orthorhombic tungsten(IV) oxide (space group Pna2_1) by r²SCAN+U -> total magnetic moment per atom 0.00 Bohr magnetons per atom
KMgH2(BH4) (space group Cmcm) by r²SCAN -> theoretical energy band gap 4.15 eV